Simulation summary

We ran TASK on a near-interface hydrogen interstitial in a-HfO2/ML-WS2 (5.6 Å into the amorphous HfO2 from interface 2, bonded to 1 O at charge +1, bonded to 3 Hf at charge -1) (remark: one site in one model; one charge is only metastable; its depth differs with its charge; the same calculation in HSE06 missed its lab check) and found that its defect level (+1/-1) above the valence band edge of monolayer WS2 is 2.54 eV.